Calculated properties

| Compound | Method | Remark | Adsorption-induced change in zero-point energy [eV] | net adsorbate charge (Bader partitioning of the electron density) [e] | Work function change upon adsorption at one adsorbate per 1.11 nm² [eV] | Highest harmonic vibrational frequency of the adsorbate [cm⁻¹] |
|---|---|---|---|---|---|---|
| Al(N(CH3)2)(CH3)2 adsorbed on Mo(321) | rev-vdW-DF2 | some starts fell apart, so it may be short-lived | 0 | -0.27 | -0.55 | 2989 |